Computed values

compound & space group & theory & remark & ΔH_mix relative to CuGaC4N4 (P-43m) and CuGaC4P4 (P-43m) [meV/atom] \\
\hline
CuGaC4P3N & R3m & DFT (r2SCAN) & doubtful: the cell and its end members may not have kept one structure & -28.20 \\
CuGaC4PN3 & R3m & DFT-PBEsol & doubtful: the cell and its end members may not have kept one structure & -29.44 \\